First-principles data

Crystal & Symmetry & System & Functional & Largest long-lived d-shell local moment in the paramagnetic state [μB] & Largest instantaneous d-shell magnetic moment [μB] \\
\hline
Sr3MoO6 & R-3 & La substituting for Sr, 1 in 12 & PBEsol+DMFT & 0.861 & 1.644 \\